Calculated properties

formula & symmetry & system & functional & remark & result \\
\hline
anatase (TiO$_{2}$) & - & palladium interstitial & r2SCAN with HSE06 band edges & a lower state may be missing; an unsure finite-size correction & 0–0 transition energy for electron capture starting from charge state +4 1.93 eV; relaxation energy E$_{rel}$ (electron capture, initial charge +4) 1.12 eV; average vibrational quantum for electron capture by a centre of charge +4 57 meV; classical ΔE$_{b}$ for nonradiative electron capture at charge +4 0.15 eV; emission linewidth at room temperature for electron capture by the +4 charge state 0.66 eV \\
intermetallic Al$_{3}$Ti & I4/mmm, #139 & D022 structure & r2SCAN meta-GGA & not checked against measurements & bulk Sharvin conductance per unit area in the [1-10] direction at room temperature 0.494 ×10¹⁵ S/m² \\
gaseous SiF3(StBu) & - & name: (tert-butanethiolato)trifluorosilane & ωB97M-V without VV10//ωB97X-D3(BJ) & not checked against measurements & isotropic static electronic polarizability 13.7 Å^3 \\
TiN(111) slab capped by a complete O plane in place of the next N plane, with one O–H bond per three capping O atoms & - & O atom (bonded to Ti of the surface) of reacted N2O (split into N2 (with no bond to the surface) and O (on Ti)), coverage 1.08 per nm² & PBEsol ΔSCF on r2SCAN+rVV10 geometries & its lab check passed, but had no case like this; an idealized termination; other products may be lower & O 1s core-electron binding energy (CEBE) from E$_{F}$ on a scale anchored to one measured line 529.29 eV \\
a-In–Ga–Zn–O with cation ratio In:Ga:Zn = 4:2:3 & - & In atom (bonded to 5 O; 3.78 Å from the defect) at an O vacancy (charge +2; the missing O was bonded to 1 Ga and 2 Zn; nearest metals Zn at 2.0 Å, Ga at 2.1 Å, Zn at 2.3 Å, In at 3.5 Å and Ga at 3.6 Å) & r2SCAN meta-GGA & such values missed their lab check, which had only other elements; a learned potential made the glass; the sign means little, as η is near 1 & ¹¹⁵In NQCC (C_Q) -247 MHz; asymmetry parameter η of the electric field gradient tensor 0.93 \\
amorphous silicon oxycarbide with 9% C and no H (modelled as Si42C10O64) & - & reaction Si-C + NH3 → Si-NH2 + H-C of one molecule with one Si-C bond, at one 1.89 Å bond picked as typical, with the attacked Si bonded to 3 O and 1 C, and the leaving C to 4 Si at angles of 107°, 114° and 117° to the bond & transition-state theory on r2SCAN+rVV10 & not checked against measurements; the glass is a bond-switching model; other bonds change too; no tunnelling or back reaction & common logarithm of the rate per bond in s⁻¹ at sorption equilibrium with 1 bar of gas at 400 °C -17.3; common logarithm of the rate per bond in s⁻¹ at sorption equilibrium with 1 bar of gas at 900 °C -8.0 \\
ZrO2 & P42/nmc & B on O's site & r2SCAN with HSE06 band edges & - & max. stable charge state q 5 e; q$_{min}$ (lowest stable charge state) -3 e \\
amorphous SiO$_{2}$ film on amorphous InGaZnO$_{4}$ & - & Si atom (bonded to 3 O at 1.59 to 1.62 Å and 1 Cl at 2.14 Å; bonded to the added Cl; 0.3 Å into the amorphous SiO2 from the interface) at an O vacancy with added Cl (charge +1; 0.6 Å into the amorphous InGaZnO4 from the interface) in a stack & HSE06 ΔSCF & atoms' shifts narrowly missed their lab check; one small model of the interface; includes a wider rearrangement of the stack; the frozen core made Si's shifts 12% too large in test molecules & silicon 2p binding energy minus its average over the interior of the amorphous SiO$_{2}$ lacking the defect 0.12 eV \\
gas-phase dissociation nPrOH → CH3CH2CH2O + H & - & parent molecule: 1-propanol & CCSD(T)//ωB97X-D3(BJ) & not checked against measurements & BDE(0 K) 4.44 eV \\
the Si vacancy on Pd/Si-terminated Fe2P-type Pd2Si(0001) & - & ideal cut, lowest-energy termination & r2SCAN + transition-state theory with r2SCAN vibrations & this method missed its lab check on pure metals' adatoms; the vibrations may not be converged with the k-points; the crystal distorts easily, so it may depend on the cell; may be far off, as the crystal is nearly unstable & common logarithm of the diffusion coefficient of the individual defect in cm²/s at 300 °C -10.2; log10 of the mass-transfer surface diffusivity δ$_{s}$·D$_{s}$ in cm^3/s at 100 °C, stoichiometric composition -32.2; log10 of the mass-transfer surface diffusivity δ$_{s}$·D$_{s}$ in cm^3/s at 300 °C, stoichiometric composition -24.0; log10 of the mass-transfer surface diffusivity δ$_{s}$·D$_{s}$ in cm^3/s at 400 °C, stoichiometric composition -21.6 \\
zinc blende Al0.75Sc0.25N with O on 12.5% of the anion sites and compensating vacancies on 4.17% of the cation sites & - & stress-free, one quasi-random Al34Sc12N42O6 cell & HSE06 on r2SCAN+rVV10 geometries & not checked against measurements & VBM relative to wurtzite, aligned at the anions 0.33 eV; CBM offset from the wurtzite phase with alignment at the anions -0.79 eV \\
beta-Si3N4 & P63/m & B on Si's site next to C on N's site, charge -1, spin 1/2, on the N site with 3 Si at a mean 1.73 Å, about Cs symmetry, nucleus: Si with 3 N at 1.74 to 1.76 Å and 1 C at 1.82 Å, 1.82 Å from the atom with the most spin, mean of 2 alike & DD-PBE0 on HSE06 geometries & - & Voronoi atomic spin population ρ 0.027 electrons \\
the gas-phase reaction Sn(C5Me5)2 → Sn(C5Me5) + C5Me5 & - & - & ωB97M(2)//PBE0-D3(BJ) & not checked against measurements & bond dissociation enthalpy at 298 K 253.8 kJ mol⁻¹ \\
Li2Rh3B2 & Pbam & r2SCAN structure, axes c < a < b & PBEsol + Boltzmann transport with a constant mean free path & the same calculation in r2SCAN missed its lab check; the mean Hall coefficient's sign depends on the scattering that is assumed & ordinary Hall coefficient R$_{0}$ at 295 K in a weak field parallel to a (negative for electron-like carriers) 4.96 ×10⁻¹⁰ m³/C; ordinary Hall coefficient R$_{0}$ at 295 K in a weak field parallel to b (negative for electron-like carriers) 4.03 ×10⁻¹⁰ m³/C; ordinary Hall coefficient R$_{0}$ in the low-field limit (T = 295 K, H ∥ c, negative for electrons) -9.07 ×10⁻¹⁰ m³/C; orientation-averaged normal Hall coefficient at 295 K (low field, negative for n-type conduction) -0.029 ×10⁻¹⁰ m³/C \\
monoclinic HfO2 & P21/c & C on O's site next to F on O's site, charge -1, on the O site with 4 Hf at 2.14 to 2.25 Å and the O site with 3 Hf at 2.04 to 2.14 Å & r2SCAN meta-GGA & such values missed their lab check & initial-state O 1s ΔBE referenced to the defect-free host (1 atom, distance to defect center 2.7 Å, algebraic minimum over 2 nonequivalent sites at that distance) -0.35 eV; initial-state chemical shift of the oxygen 1s binding energy, referenced to the perfect lattice, for the atom with the higher value of 2 distinct kinds lying 2.7 Å from the centre of the defect -0.27 eV; initial-state O 1s BE shift vs. pristine bulk (one atom, 2.9 Å from defect center) -0.34 eV; initial-state O 1s BE shift vs. pristine bulk (one atom, 3.0 Å from defect center) -0.35 eV; mean O 1s BE shift vs. defect-free bulk in the initial-state approximation (2 atoms 3.1 Å from the defect centre, lower-valued of 2 groups at this distance) -0.26 eV; initial-state chemical shift of the oxygen 1s binding energy, referenced to the perfect lattice, for the atom with the higher value of 2 distinct kinds lying 3.1 Å from the centre of the defect -0.19 eV \\
non-crystalline InGaZnO$_{4}$ formed by cooling at 3 kelvin per picosecond & - & O atom (bonded to 1 Ga and 2 Zn; 2.77 Å from the defect) at an O vacancy holding two H (charge 0; as two H on metals; the missing O was bonded to 3 In and 1 Zn; nearest metals Zn at 1.9 Å, In at 2.2 Å, In at 2.2 Å, In at 2.3 Å and Ga at 3.1 Å) & HSE06 on r2SCAN geometries & such values missed their lab check; a learned potential made the glass & NQCC C_Q for ¹⁷O 4.98 MHz \\